Simulation summary

Ni5ZnP (P4/mmm) / r²SCAN / net magnetic moment μ 0.00 μB/atom
CaPtTe (F-43m) / GGA-PBE / net magnetic moment μ 0.00 μB/atom
InOBr (indium oxybromide) (Pmmn) / r2SCAN+rVV10 / net magnetic moment μ 0.00 μB/atom
Na2OsCl6 (P21/c) / r²SCAN / net magnetic moment μ 0.00 μB/atom
Hg5As2 (I213) / HSE06+D3 / net magnetic moment μ 0.00 μB/atom
CsTe2O6 (R-3m) / GGA-PBE / net magnetic moment μ 0.00 μB/atom
(H3O)VBr3 (P63) / r2SCAN+U / net magnetic moment μ 0.00 μB/atom
Mn4Pt5Ga2 (P4mm) / r²SCAN / net magnetic moment μ 0.00 μB/atom
Co3Sn2Ge (P6/mmm) / r²SCAN / net magnetic moment μ 0.00 μB/atom
NaV2Se4 (P21/m) / r²SCAN (remark: the magnetic order is undecided) / net magnetic moment μ 0.43 μB/atom
Cs6Au3Bi (C2/m) / GGA-PBE / net magnetic moment μ 0.00 μB/atom
Pt3O4 (platinum(II,IV) oxide) (Pm-3n) / GGA-PBEsol / net magnetic moment μ 0.00 μB/atom
CrF2 (Pbcn) / r2SCAN+U+rVV10 / net magnetic moment μ 1.33 μB/atom
Ag3NSeO3 (R3c) / r²SCAN / net magnetic moment μ 0.00 μB/atom
CsMg2F5 (I41md) / GGA-PBE / net magnetic moment μ 0.00 μB/atom
K2H4Si3B2O12 (Fdd2) / r2SCAN+rVV10 / net magnetic moment μ 0.00 μB/atom
BaMgHgAs2 (I-4m2) / r²SCAN / net magnetic moment μ 0.00 μB/atom
Na2MnBr4 (Cmmm) / r2SCAN+U (remark: the magnetic order is undecided) / net magnetic moment μ 0.71 μB/atom
Rb2HfS3 (C2/m) / GGA-PBE / net magnetic moment μ 0.00 μB/atom
Pt4Sn7Sb6 (R3) / GGA-PBE / net magnetic moment μ 0.00 μB/atom
SrCr(BO3)2 (P-1) / r2SCAN+U (remark: the magnetic order is undecided) / net magnetic moment μ 0.20 μB/atom
Pt9Pb (I4/mmm) / r²SCAN / net magnetic moment μ 0.00 μB/atom
CsSrLuCl6 (R3) / GGA-PBE / net magnetic moment μ 0.00 μB/atom
BaCd2TlSb3 (Imm2) / r2SCAN+rVV10 / net magnetic moment μ 0.00 μB/atom